According to r²SCAN+rVV10, Pt3Se4TeS (Cm) has a lattice constant a of 6.507 Å, a lattice constant b of 11.28 Å, a lattice constant c of 5.229 Å, a density of 9.183 g/cm³, a mean distance to the nearest neighbour of 2.495 Å and a β of the conventional cell of 90.60 °. At the DFT-r2SCAN level, In5P4Sb (I-4m2) shows a lattice constant a of 4.271 Å, a lattice constant c of 30.12 Å, a density of 4.954 g/cm³, a mean distance to the nearest neighbour of 2.596 Å, a shortest distance from Sb to its first shell of neighbours of 2.769 Å and a longest distance from Sb to its first shell of neighbours of 2.769 Å. At the DFT-r2SCAN level, MgLaSn (P4/nmm) shows a lattice constant a of 4.654 Å, a lattice constant c of 7.892 Å, a density of 5.478 g/cm³ and a mean distance to the nearest neighbour of 3.099 Å. According to DFT-r2SCAN, Mg2PtAg (Fm-3m) has a lattice constant a of 6.424 Å, a density of 8.806 g/cm³ and a mean distance to the nearest neighbour of 2.782 Å. At the DFT-r2SCAN level, Na2LaScSeS3 (Pm) (+2% biaxial strain in the (010) plane) shows a lattice constant a of 7.162 Å, a lattice constant b of 3.996 Å, a lattice constant c of 7.233 Å, a density of 3.455 g/cm³, a mean distance to the nearest neighbour of 2.773 Å and a shortest distance from Se to its first shell of neighbours of 2.781 Å. According to DFT-r2SCAN, ordered Zn2AsI0.5Br0.5 (I-4) has a lattice constant a of 5.930 Å, a lattice constant c of 11.89 Å, a density of 4.908 g/cm³, a mean distance to the nearest neighbour of 2.477 Å, a shortest distance from I to its first shell of neighbours of 2.843 Å and a longest distance from I to its first shell of neighbours of 2.843 Å. When CaGe4O9 (hexagonal) is measured, the density is 4.61 g/cm³. At the DFT-r2SCAN level, CaGe4O9 (C2) shows a lattice constant a of 7.209 Å, a lattice constant b of 11.12 Å, a lattice constant c of 4.715 Å, a density of 4.646 g/cm³, a mean distance to the nearest neighbour of 1.803 Å and a β of the conventional cell of 116.1 °. According to DFT-r2SCAN, TiGaSb (P4/nmm) has a lattice constant a of 3.772 Å, a lattice constant c of 8.119 Å, a density of 6.879 g/cm³, a mean distance to the nearest neighbour of 2.745 Å and a mean distance from Ti to its 9 nearest neighbours of 2.843 Å. According to r²SCAN+D3(BJ), ordered In0.5Ga0.5Te (P3m1) has a lattice constant a of 4.188 Å, a lattice constant c of 17.42 Å, a density of 5.518 g/cm³, a mean distance to the nearest neighbour of 2.683 Å, a shortest distance from Te to its first shell of neighbours of 2.704 Å and a longest distance from Te to its first shell of neighbours of 2.815 Å. According to r²SCAN+D3(BJ), BiSbAs2 (R3m) has a lattice constant a of 4.014 Å, a lattice constant c of 24.10 Å, a density of 7.117 g/cm³, a mean distance to the nearest neighbour of 2.743 Å, a shortest distance from As to its first shell of neighbours of 2.712 Å and a longest distance from As to its first shell of neighbours of 2.773 Å. At the DFT-r2SCAN level, Al5BN6 (P31m) (uniaxially strained by +3% along [0001]) shows a lattice constant a of 5.210 Å, a lattice constant c of 4.972 Å, a density of 3.264 g/cm³, a mean distance to the nearest neighbour of 1.775 Å, a shortest distance from B to its first shell of neighbours of 1.646 Å and a longest distance from B to its first shell of neighbours of 1.651 Å. According to DFT-r2SCAN, SrAg2PbCl6 (R-3) has a lattice constant a of 7.060 Å, a lattice constant c of 20.38 Å, a density of 4.095 g/cm³, a mean distance to the nearest neighbour of 2.733 Å, a shortest distance from Cl to its first shell of neighbours of 2.692 Å and a longest distance from Cl to its first shell of neighbours of 2.900 Å. At the DFT-r2SCAN level, ordered Ga0.25Al0.75N (P3m1) shows a lattice constant a of 3.125 Å, a lattice constant c of 10.07 Å, a density of 4.028 g/cm³, a mean distance to the nearest neighbour of 1.899 Å, a shortest distance from Al to its first shell of neighbours of 1.894 Å and a longest distance from Al to its first shell of neighbours of 1.897 Å. As measured, MgSiN2 (Pna21) at ambient pressure has a density of 3.12 g/cm³ (X-ray density, X-ray powder diffraction). At the DFT-r2SCAN level, chalcopyrite MgSiN2 (I-42d) (at 5 GPa) shows a lattice constant a of 4.560 Å, a lattice constant c of 7.909 Å, a density of 3.248 g/cm³, a mean distance to the nearest neighbour of 1.821 Å, a shortest distance from N to its first shell of neighbours of 1.739 Å and a longest distance from N to its first shell of neighbours of 1.739 Å. At the DFT-r2SCAN level, Re2CoSn3 (Cmmm) shows a lattice constant a of 5.284 Å, a lattice constant b of 9.738 Å, a lattice constant c of 4.478 Å, a density of 11.35 g/cm³, a mean distance to the nearest neighbour of 2.659 Å and a mean distance from Co to its 10 nearest neighbours of 2.713 Å. According to DFT-r2SCAN, alpha-BaHfP2O8 (uniaxially strained by -0.75% along [001]) has a lattice constant a of 8.567 Å, a lattice constant b of 5.322 Å, a lattice constant c of 7.832 Å, a density of 4.712 g/cm³, a mean distance to the nearest neighbour of 1.678 Å and a shortest distance from P to its first shell of neighbours of 1.509 Å.